Computed values

crystal, symmetry, method, result
CuMnCrO4, Imma, r2SCAN+U, incompressibility 177 GPa
PdAsSe₄, "P2/m, monoclinic", r2SCAN+rVV10, Bader volume averaged over Pd sites 15.2 Å³; Bader volume averaged over As sites 15.3 Å³; Bader volume averaged over Se sites 25.4 Å³
TiVGaC, "P6̄m2, hexagonal", r²SCAN, interband ε_2 averaged over 800–2500 nm 33
Ta5Al4, P63/mcm, r²SCAN, formation enthalpy -0.2 eV atom⁻¹
RuIrSb₆, "C2/m, monoclinic", r2SCAN+rVV10, V/N 25 Å3/atom
MoNi₄Pt₃, "I4/mmm, tetragonal", r²SCAN, modulus of rigidity 93.3 GPa; Young's modulus (Y) 248 GPa; Poisson ratio 0.33; mass per unit volume 14.7 g/cm³; bulk modulus of elasticity 241 GPa; universal elastic anisotropy (A_U) 0.86
LaNiCu₂Al₄, "R3̄m, rhombohedral", r²SCAN, n(Cu 3d) per atom summed over filled states 9.7; occupied Cu 3d band center relative to the Fermi level -3.90 eV; n(Al 3p) per atom summed over filled states 2.4; occupied Al 3p band center relative to the Fermi level -3.60 eV
Ca₂IrZn₃, "P6₃/mmc, hexagonal", r²SCAN, Im ε_inter at ħω = 3 eV 9.9; Im ε_inter at ħω = 5 eV 4.4